Simulation summary

r2SCAN gives an In atom (bonded to 5 O and 1 H; to 6 O without the defect; 2.37 Å from the defect) at an O vacancy with one H 2.8 Å away (charge -1; as H on metal; the missing O was bonded to 3 In and 1 Ga; the metals nearest to the vacant site are Ga at 1.4 Å, In at 2.0 Å, In at 2.5 Å, In at 3.6 Å and Ga at 3.9 Å) in amorphous In-Ga-Zn oxide (In:Ga:Zn = 3:1:1) (remark: such values missed their lab check, which had only other elements; a learned potential made the glass; metals trap two of the electrons, and in HSE06 such forms are almost never as stable as charge +1) a ¹¹⁵In NMR quadrupolar coupling parameter C_Q of -227 MHz and an asymmetry parameter of the nuclear quadrupole interaction of 0.64. LAK on r2SCAN geometries predicts that an In atom (bonded to 5 O at 2.08 to 2.20 Å) in non-crystalline In–Ga–Zn oxide with [In]:[Ga]:[Zn] = 1:4:1 (quenched structure 6, no defects) (remark: such values missed their lab check, which had only other elements; a learned potential made the glass; the sign means little, as η is near 1) has a ¹¹⁵In NMR quadrupolar coupling parameter C_Q of -143 MHz. LAK on r2SCAN geometries predicts that an In atom (bonded to 6 O at 2.07 to 2.38 Å) in non-crystalline In–Ga–Zn oxide with [In]:[Ga]:[Zn] = 1:2:1 (quenched structure 5, no defects) (remark: such values missed their lab check, which had only other elements; a learned potential made the glass) has a ¹¹⁵In NMR quadrupolar coupling parameter C_Q of 254 MHz. LAK on r2SCAN geometries predicts that an In atom (bonded to 6 O; 3.61 Å from the defect) at an O vacancy (charge 0; the missing O was bonded to 2 In and 1 Zn; nearest metals Zn at 1.3 Å, In at 2.1 Å, In at 2.2 Å, Ga at 2.9 Å and Ga at 3.0 Å) in non-crystalline In–Ga–Zn oxide with [In]:[Ga]:[Zn] = 2:1:3 (remark: such values missed their lab check, which had only other elements; a learned potential made the glass) has a ¹¹⁵In NMR quadrupolar coupling parameter C_Q of -218 MHz. r2SCAN with semicore states gives an In atom (bonded to 5 O at 2.09 to 2.18 Å) in amorphous In-Zn-O with In:Zn = 2:1 (quenched structure 3, no defects) (remark: such values missed their lab check, which had only other elements; a learned potential made the glass) a ¹¹⁵In NMR quadrupolar coupling parameter C_Q of -153 MHz. r2SCAN gives an In atom (bonded to 6 O; 2.77 Å from the defect) at interstitial H (charge +1; as a hydroxyl; nearest metals In at 2.5 Å, In at 2.6 Å, In at 2.8 Å, Ga at 2.8 Å and In at 3.1 Å) in amorphous In-Ga oxide (In:Ga = 2:1) (remark: such values missed their lab check, which had only other elements; a learned potential made the glass) a ¹¹⁵In NMR quadrupolar coupling parameter C_Q of 35 MHz and an asymmetry parameter of the nuclear quadrupole interaction of 0.56. LAK on r2SCAN geometries predicts that an In atom (bonded to 6 O at 2.10 to 2.24 Å) in non-crystalline In–Ga–Zn oxide with [In]:[Ga]:[Zn] = 3:2:1 (quenched structure 4, no defects) (remark: such values missed their lab check, which had only other elements; a learned potential made the glass) has a ¹¹⁵In NMR quadrupolar coupling parameter C_Q of 169 MHz. LAK on r2SCAN geometries gives an In atom (bonded to 6 O; 2.29 Å from the defect) at an O vacancy (charge +2; the missing O was bonded to 4 In; nearest metals In at 2.0 Å, In at 2.2 Å, In at 2.3 Å, In at 2.3 Å and Ga at 3.4 Å) in non-crystalline In–Ga–Zn oxide with [In]:[Ga]:[Zn] = 10:1:1 (remark: such values missed their lab check, which had only other elements; a learned potential made the glass) a ¹¹⁵In NMR quadrupolar coupling parameter C_Q of -132 MHz. LAK on r2SCAN geometries gives an In atom (bonded to 6 O; 3.77 Å from the defect) at an O vacancy (charge +2; the missing O was bonded to 1 In, 1 Ga and 1 Zn; nearest metals Zn at 1.8 Å, Ga at 2.0 Å, In at 2.6 Å, In at 3.3 Å and In at 3.4 Å) in amorphous In-Ga-Zn oxide (In:Ga:Zn = 3:1:2) (remark: such values missed their lab check, which had only other elements; a learned potential made the glass; the structure isn't a minimum in HSE06) a ¹¹⁵In NMR quadrupolar coupling parameter C_Q of 217 MHz. r2SCAN with semicore states predicts that an In atom (bonded to 6 O at 2.16 to 2.28 Å) in non-crystalline In–Ga–Zn oxide with [In]:[Ga]:[Zn] = 2:3:1 (quenched structure 3, no defects) (remark: such values missed their lab check, which had only other elements; a learned potential made the glass; the sign means little, as η is near 1) has a ¹¹⁵In NMR quadrupolar coupling parameter C_Q of 176 MHz. r2SCAN with semicore states predicts that an In atom (bonded to 5 O at 2.08 to 2.15 Å) in amorphous In-Zn oxide (In:Zn = 5:1) (defect-free, quenched sample 4) (remark: such values missed their lab check, which had only other elements; a learned potential made the glass) has a ¹¹⁵In NMR quadrupolar coupling parameter C_Q of 213 MHz. LAK on r2SCAN geometries predicts that an In atom (bonded to 5 O; 3.46 Å from the defect) at an O vacancy with one H 2.1 Å away (charge -1; as H on metal; the missing O was bonded to 3 In; the metals nearest to the vacant site are In at 1.6 Å, In at 1.8 Å, In at 2.1 Å, In at 3.6 Å and In at 3.8 Å) in amorphous In2O3 (remark: such values missed their lab check, which had only other elements; a learned potential made the glass; it may ionize in a larger cell; metals trap two of the electrons, and in HSE06 such forms are almost never as stable as charge +1) has a ¹¹⁵In NMR quadrupolar coupling parameter C_Q of 123 MHz. LAK on r2SCAN geometries predicts that an In atom (bonded to 5 O at 2.07 to 2.28 Å) in amorphous In-Ga-Zn oxide (In:Ga:Zn = 1:1:4) (defect-free, quenched sample 6) (remark: such values missed their lab check, which had only other elements; a learned potential made the glass) has a ¹¹⁵In NMR quadrupolar coupling parameter C_Q of -274 MHz. LAK on r2SCAN geometries gives an In atom (bonded to 6 O; 2.72 Å from the defect) at an O vacancy (charge +2; the missing O was bonded to 3 In and 1 Ga; nearest metals In at 2.1 Å, Ga at 2.4 Å, In at 2.5 Å, In at 2.7 Å and Ga at 3.3 Å) in amorphous In-Ga-O with In:Ga = 3:1 (remark: such values missed their lab check, which had only other elements; a learned potential made the glass) a ¹¹⁵In NMR quadrupolar coupling parameter C_Q of -160 MHz. LAK on r2SCAN geometries gives an In atom (bonded to 5 O; to 6 O without the defect; 2.53 Å from the defect) at an O vacancy (charge +2; the missing O was bonded to 1 In and 2 Ga; nearest metals Ga at 1.8 Å, Ga at 2.3 Å, In at 2.5 Å, In at 3.1 Å and In at 3.4 Å) in amorphous In-Ga-O with In:Ga = 1:1 (remark: such values missed their lab check, which had only other elements; a learned potential made the glass) a ¹¹⁵In NMR quadrupolar coupling parameter C_Q of 93 MHz. LAK on r2SCAN geometries predicts that an In atom (bonded to 6 O; 3.94 Å from the defect) at an O vacancy with one H 3.5 Å away (charge -1; as H on metal; the missing O was bonded to 3 In and 1 Zn; the metals nearest to the vacant site are In at 1.9 Å, In at 2.2 Å, In at 2.2 Å, In at 2.4 Å and Zn at 2.9 Å) in amorphous In-Ga-Zn oxide (In:Ga:Zn = 4:2:3) (remark: such values missed their lab check, which had only other elements; a learned potential made the glass; it may ionize in a larger cell; metals trap two of the electrons, and in HSE06 such forms are almost never as stable as charge +1) has a ¹¹⁵In NMR quadrupolar coupling parameter C_Q of -213 MHz. LAK on r2SCAN geometries gives an In atom (bonded to 5 O; to 6 O without the defect; 2.87 Å from the defect) at an O vacancy with one H 3.9 Å away (charge -1; as H on metal; the missing O was bonded to 2 In and 1 Ga; the metals nearest to the vacant site are In at 1.6 Å, In at 2.0 Å, In at 2.9 Å, In at 3.5 Å and Ga at 3.5 Å) in amorphous InGaZnO4 of low density (5.24 g/cm³) (remark: such values missed their lab check, which had only other elements; a learned potential made the glass; metals trap two of the electrons, and in HSE06 such forms are almost never as stable as charge +1) a ¹¹⁵In NMR quadrupolar coupling parameter C_Q of 397 MHz. r2SCAN predicts that an In atom (bonded to 5 O and 1 H; to 5 O without the defect; 1.91 Å from the defect) at an O vacancy holding two H (charge 0; as two H on metals; the missing O was bonded to 1 Ga and 3 Zn; nearest metals Ga at 1.6 Å, Zn at 2.1 Å, Zn at 2.2 Å, Zn at 2.7 Å and Zn at 3.4 Å) in amorphous In-Ga-Zn oxide (In:Ga:Zn = 1:3:6) (remark: such values missed their lab check, which had only other elements; a learned potential made the glass; the sign means little, as η is near 1) has a ¹¹⁵In NMR quadrupolar coupling parameter C_Q of 119 MHz and an asymmetry parameter of the nuclear quadrupole interaction of 0.98. r2SCAN predicts that an In atom (bonded to 6 O; 3.64 Å from the defect) at interstitial H (charge +1; as a hydroxyl; nearest metals Zn at 2.4 Å, Zn at 2.5 Å, Zn at 2.6 Å, Zn at 2.7 Å and In at 2.7 Å) in amorphous In-Zn oxide (In:Zn = 1:2) (remark: such values missed their lab check, which had only other elements; a learned potential made the glass) has a ¹¹⁵In NMR quadrupolar coupling parameter C_Q of 96 MHz and an asymmetry parameter of the nuclear quadrupole interaction of 0.54. LAK on r2SCAN geometries gives an In atom (bonded to 5 O; 2.91 Å from the defect) at an O vacancy (charge 0; the missing O was bonded to 1 In, 1 Ga and 1 Zn; nearest metals Ga at 1.7 Å, Zn at 1.8 Å, Zn at 2.6 Å, In at 2.9 Å and Ga at 3.7 Å) in non-crystalline In–Ga–Zn oxide with [In]:[Ga]:[Zn] = 2:1:2 (remark: such values missed their lab check, which had only other elements; a learned potential made the glass) a ¹¹⁵In NMR quadrupolar coupling parameter C_Q of 208 MHz. r2SCAN predicts that an In atom (bonded to 6 O; 3.81 Å from the defect) at interstitial H (charge -1; as H on metal; nearest metals Ga at 1.8 Å, In at 2.0 Å, In at 2.7 Å, Ga at 3.2 Å and In at 3.4 Å) in amorphous In-Ga-O with In:Ga = 1:2 (remark: such values missed their lab check, which had only other elements; a learned potential made the glass; usually not the lowest form at this charge) has a ¹¹⁵In NMR quadrupolar coupling parameter C_Q of -94 MHz and an asymmetry parameter of the nuclear quadrupole interaction of 0.71. LAK on r2SCAN geometries gives an In atom (bonded to 5 O at 2.02 to 2.20 Å) in amorphous In-Zn oxide (In:Zn = 1:1) (defect-free, quenched sample 6) (remark: such values missed their lab check, which had only other elements; a learned potential made the glass) a ¹¹⁵In NMR quadrupolar coupling parameter C_Q of 310 MHz. HSE06 on r2SCAN geometries predicts that an In atom (bonded to 6 O; to 7 O without the defect; 2.52 Å from the defect) at an O vacancy (charge +2; the missing O was bonded to 4 In; nearest metals In at 2.2 Å, In at 2.4 Å, In at 2.5 Å, In at 2.7 Å and In at 3.6 Å) in amorphous In-Ga-Zn oxide (In:Ga:Zn = 4:1:1) (remark: such values missed their lab check, which had only other elements; a learned potential made the glass) has a ¹¹⁵In NMR quadrupolar coupling parameter C_Q of 190 MHz. r2SCAN predicts that an In atom (bonded to 5 O and 1 H; to 5 O without the defect; 2.05 Å from the defect) at an O vacancy holding one H (charge +1; as H on metal; the missing O was bonded to 2 In and 2 Zn; nearest metals In at 1.8 Å, In at 2.1 Å, Zn at 2.4 Å, Zn at 2.7 Å and Zn at 2.9 Å) in non-crystalline In–Ga–Zn oxide with [In]:[Ga]:[Zn] = 5:1:6 (remark: such values missed their lab check, which had only other elements; a learned potential made the glass; includes a lasting rearrangement of the glass) has a ¹¹⁵In NMR quadrupolar coupling parameter C_Q of 191 MHz and an asymmetry parameter of the nuclear quadrupole interaction of 0.38. LAK on r2SCAN geometries gives an In atom (bonded to 6 O; 2.76 Å from the defect) at interstitial H (charge +1; as a hydroxyl; nearest metals Zn at 2.3 Å, Zn at 2.5 Å, In at 2.8 Å, In at 2.8 Å and In at 3.0 Å) in amorphous In-Zn-O with In:Zn = 1:3 (remark: such values missed their lab check, which had only other elements; a learned potential made the glass; includes a lasting rearrangement of the glass) a ¹¹⁵In NMR quadrupolar coupling parameter C_Q of 30 MHz. LAK on r2SCAN geometries gives an In atom (bonded to 6 O; 3.20 Å from the defect) at interstitial H (charge +1; as a hydroxyl; nearest metals Ga at 2.3 Å, In at 2.6 Å, In at 2.8 Å, Ga at 3.1 Å and In at 3.2 Å) in non-crystalline In–Ga–Zn oxide with [In]:[Ga]:[Zn] = 2:1:1 (remark: such values missed their lab check, which had only other elements; a learned potential made the glass; includes a lasting rearrangement of the glass) a ¹¹⁵In NMR quadrupolar coupling parameter C_Q of -212 MHz. LAK on r2SCAN geometries predicts that an In atom (bonded to 5 O; 2.66 Å from the defect) at interstitial H (charge -1; as a hydroxyl; nearest metals Ga at 2.6 Å, In at 2.7 Å, Ga at 2.8 Å, Ga at 2.9 Å and Ga at 3.2 Å) in amorphous In-Ga-O with In:Ga = 1:5 (remark: such values missed their lab check, which had only other elements; a learned potential made the glass; metals trap two of the electrons, and in HSE06 such forms are almost never as stable as charge +1; includes a lasting rearrangement of the glass) has a ¹¹⁵In NMR quadrupolar coupling parameter C_Q of -333 MHz. HSE06 on r2SCAN geometries gives an In atom (with a share of the trapped electrons; neighbours O at 2.15, 2.25 and 2.48 Å; nearest metal Zn at 2.71 Å; 2.31 Å from the defect) at an O vacancy holding one H (charge -1; as H on metal; the missing O was bonded to 2 In and 2 Zn; nearest metals Zn at 1.8 Å, Zn at 2.0 Å, In at 2.3 Å, In at 2.7 Å and Zn at 3.4 Å) in amorphous In-Zn-O with In:Zn = 1:5 (remark: such values missed their lab check, which had only other elements; a learned potential made the glass; it may ionize in a larger cell; metals trap two of the electrons, and in HSE06 such forms are almost never as stable as charge +1) a ¹¹⁵In NMR quadrupolar coupling parameter C_Q of 280 MHz and an asymmetry parameter of the nuclear quadrupole interaction of 0.54.